chalcopyrite BeSiAs2 (I-42d), (116) surface
functional: r2SCAN+rVV10
γ_surf: 1.29 J/m^2

Cu3Zn2Ga3S8 (P-4), (111) surface
functional: DFT (r2SCAN)
remark: may be polar
γ_surf: 0.75 J/m^2

NiPo (P4/nmm), (102) surface, no spin
functional: r2SCAN+rVV10
γ_surf: 0.42 J/m^2

As3Sc4 (I4/mmm), (001) surface plane
functional: r2SCAN+rVV10
γ_surf: 0.98 J/m^2

FeNi7 (P-6m2), (20-21) surface
functional: DFT (r2SCAN)
γ_surf: 2.30 J/m^2

CMgN2Ti2 (P-3m1), (01-12) surface plane
functional: DFT (r2SCAN)
γ_surf: 1.38 J/m^2

AsMg6Sb3 (P3m1), (01-12) surface plane
functional: r2SCAN+rVV10
γ_surf: 0.54 J/m^2

Ag2Th2N2TeSe (P4mm), (110) surface
functional: DFT (r2SCAN)
γ_surf: 1.17 J/m^2

Al2FeGe (P4_2/mnm), (111) surface plane
functional: DFT (r2SCAN)
γ_surf: 1.16 J/m^2

MnNi3Al4 (R-3m), (11-20) surface
functional: DFT (r2SCAN)
γ_surf: 1.70 J/m^2

Fe8NbScZr2 (P-4m2), (111) surface plane
functional: r2SCAN+rVV10
γ_surf: 2.79 J/m^2

Fe16Hf3InTi4 (P-43m), (110) surface plane
functional: DFT (r2SCAN)
γ_surf: 2.47 J/m^2

In3SnGeBiAs2 (R3m), (0001) surface
functional: DFT (r2SCAN)
γ_surf: 0.51 J/m^2

AlBN2 (I-42d), (110) surface plane
functional: DFT (r2SCAN)
γ_surf: 2.13 J/m^2

O5RuTa (Pbam), (120) surface plane
functional: DFT (r2SCAN)
remark: may be polar
γ_surf: 0.90 J/m^2

Fe5Nb2Zr (R3m), (0001) surface plane
functional: DFT (r2SCAN)
γ_surf: 2.49 J/m^2

BaCO3 (Cmcm), (112) surface plane
functional: DFT (r2SCAN)
γ_surf: 0.36 J/m^2

pyrochlore-type La2O7Zr2, (111) surface plane
functional: DFT (r2SCAN)
remark: may be polar
γ_surf: 1.49 J/m^2

AuCoPd6S4Se4 (P-4), (111) surface plane
functional: DFT (PBEsol)
γ_surf: 0.68 J/m^2

Mn3Ir (I4/mmm), (112) surface
functional: DFT (r2SCAN)
γ_surf: 1.81 J/m^2

Fe2MnO4 (Cmcm), (131) surface plane
functional: r2SCAN+U
γ_surf: 1.16 J/m^2

Co6ScTi (Fm-3m), (211) surface plane
functional: DFT (r2SCAN)
remark: perhaps lowered by a distortion
γ_surf: 2.02 J/m^2

MnTi2V (Fm-3m), (110) surface plane
functional: DFT (r2SCAN)
γ_surf: 1.99 J/m^2

GaHgMn2 (P4/mmm), (111) surface plane
functional: DFT (r2SCAN)
γ_surf: 1.01 J/m^2

GeMn8 (I4/mmm), (100) surface plane
functional: DFT (r2SCAN)
γ_surf: 1.66 J/m^2

Ca3Ge4O18Sr3Ti2 (P1), (101) surface plane
functional: DFT (r2SCAN)
γ_surf: 1.32 J/m^2

Cl3O3PSn (P-1), (10-1) surface plane
functional: DFT (r2SCAN)
γ_surf: 0.10 J/m^2

Be4Ga2Ge3N10Si (C2), (101) surface plane
functional: DFT (r2SCAN)
γ_surf: 2.28 J/m^2

K2Mo2O7 (C2/c), (100) surface plane
functional: DFT (r2SCAN)
γ_surf: 0.17 J/m^2

Mg5Si2O8F2 (P21/c), (11-1) surface
functional: DFT (r2SCAN)
γ_surf: 1.42 J/m^2

CaS4ZnZr (P4_122), (111) surface plane
functional: DFT (r2SCAN)
remark: perhaps lowered by a distortion
γ_surf: 0.59 J/m^2

Hf2Mn3Si (P6_3/mmc), (10-13) surface plane
functional: DFT (r2SCAN)
γ_surf: 2.24 J/m^2